First-principles data

hcp Ni [P63/mmc] by PBEsol → density of states N(E) averaged over approximately E_F ± 0.2 eV 1.998 states/eV per atom, average Fermi velocity 1.970 10⁵ m/s, spin polarisation near the Fermi level -83.21 %, maximum spin magnetic moment on a single atom 0.643 μ_B [experimental value: Ni (fcc, Fm-3m): ordered moment 0.6 μB (for Ni, 0 K, neutron diffraction)]
HfTi2Fe [P4/mmm], (110) surface, 8.4 Å film by PBE (remark: doubtful) → density of states N(E) averaged over approximately E_F ± 0.2 eV 1.011 states/eV per atom
Ni4MoTi [#12], (110) surface plane, film 7.5 angstroms in thickness by r2SCAN → density of states N(E) averaged over approximately E_F ± 0.2 eV 0.849 states/eV per atom
Si4C3Ge [#8] by PBE+D3 → density of states N(E) averaged over approximately E_F ± 0.2 eV 0.138 states/eV per atom
MoN [P63/mmc], (11-20) surface, 4.3 Å film by PBEsol → density of states N(E) averaged over approximately E_F ± 0.2 eV 0.464 states/eV per atom
Cu3Ni [#47], (110) surface plane, film 6.2 angstroms in thickness by PBEsol (remark: doubtful) → density of states N(E) averaged over approximately E_F ± 0.2 eV 0.521 states/eV per atom
ordered Hf0.5Ti0.5Si [#11], (010) surface plane, film 5.5 angstroms in thickness by r2SCAN → density of states N(E) averaged over approximately E_F ± 0.2 eV 0.411 states/eV per atom
Ag2SrAs2 [#129] by PBEsol → density of states N(E) averaged over approximately E_F ± 0.2 eV 0.304 states/eV per atom
PbMg [#12], (100) surface plane, film 16.4 angstroms in thickness by PBEsol (remark: doubtful) → density of states N(E) averaged over approximately E_F ± 0.2 eV 0.414 states/eV per atom
VGe2As [R3m], sheet, 3 layers by LDA → density of states N(E) averaged over approximately E_F ± 0.2 eV 0.582 states/eV per atom
RhCo [Pmmn], (100) surface, 5.2 Å film by optB88-vdW → density of states N(E) averaged over approximately E_F ± 0.2 eV 1.519 states/eV per atom, spin polarisation near the Fermi level -11.25 %, maximum spin magnetic moment on a single atom 1.824 μ_B
CdCuSe2 [R3m], (11-20) surface, 8.0 Å film by PBEsol → density of states N(E) averaged over approximately E_F ± 0.2 eV 0.575 states/eV per atom